{"formula": "CsRbZnFeH6", "sg": "P3m1", "xc": "HSE06", "remark": "doubtful", "electron effective mass [electron masses]": 1.01}
{"formula": "TaNi2YO6", "sg": "R3, rhombohedral", "xc": "PBEsol", "electron effective mass [electron masses]": 3.05}
{"formula": "Mn2BeMgTe4", "sg": "Cm, monoclinic", "case": "+1.5% uniaxial strain along [010]", "xc": "r2SCAN", "electron effective mass [electron masses]": 2.17}
{"formula": "8H-silicon carbide", "sg": "P6_3mc, hexagonal", "case": "-1.6% biaxial strain in the (11-20) plane", "xc": "HSE06", "electron effective mass [electron masses]": 0.37, "experimental value": "unstrained SiC (phase not stated): electron mass 0.6 m_e"}